DFT-r2SCAN run on HfRhAs in Pnma finished: theoretical bandgap = 0.00 eV